First-principles data

At the r²SCAN+rVV10 level, the etch step (*O)3Si(CH3) + H2O(g) → (*O)2Si(CH3)(OH) + *OH (H2O breaking the Si-O back bond) on amorphous SiO2 surface bearing 4.1 Si-CH3 groups per square nanometer (Si center with bond distances of 1.62, 1.64 and 1.67 Å to O and 1.85 Å to C before reaction, 1.62 Å bond cleaved, 1.45 nm² simulation cell) (remark: this method missed its lab check on barriers; may include the release of crowding strain; one patch of a glass that a learned potential made; one site of one small amorphous model) shows an E_act (adsorbed reactants → TS) of 1.46 eV, a relative TS energy (separated reactants = 0) of 1.08 eV and a reverse barrier of 0.82 eV.
At the HSE06-D3(BJ)//r²SCAN+rVV10 with a ωB97M-V cluster correction level, the etch step (*Si)2(*SiH)SiCl + HF(g) → (*Si)2SiClF + *SiH2 (HF breaking the Si-Si dimer bond) on Si(100)-(2×1):H with one H per dimer atom (A_cell = 1.18 nm²) (remark: r2SCAN+rVV10 missed its lab check on barriers) shows an E_act (adsorbed reactants → TS) of 1.79 eV, a relative TS energy (separated reactants = 0) of 1.50 eV and a reverse barrier of 2.87 eV.
At the r²SCAN+rVV10 level, the reaction SiH2Cl* + H* → SiH2* + HCl(g) (elimination from an adsorbed fragment; the group's Cl leaves with the other site's H, and its Si atom bonds to that site) at neighbouring atoms of two dimers in one row (Ge-SiH2Cl and Ge-H) on Si(001)-(2×1):H surface, apart from the reacting sites (in-plane supercell area 2.36 nm²) (remark: not checked against measurements) shows an activation barrier relative to the start of the reaction pathway of 2.68 eV and a reverse activation barrier measured from the adsorbed final state of 0.99 eV.
According to ωB97M-V//r²SCAN+rVV10, the reaction N-H* + Hf(NEtMe)4 → N-Hf(NEtMe)3* + HNEtMe (Hf(NEtMe)4 = tetrakis(ethylmethylamido)hafnium) at a full inhibitor layer of acetic acid (bound by AcOH + NH2* → C2H3O2* + NH3; 4.3 per nm²), less one molecule per cell, on NH2/NH-terminated amorphous Si3N4 (4.3 NH2/nm², 4.3 NH/nm²) (in-plane cell area 1.16 nm²) (remark: not checked against measurements; crowded by its periodic images; its edge-sharing tetrahedra may be unusually reactive; one patch of a glass that a learned potential made; the slab has a lower form) has a surface reaction barrier starting from the adsorbed state of 1.35 eV.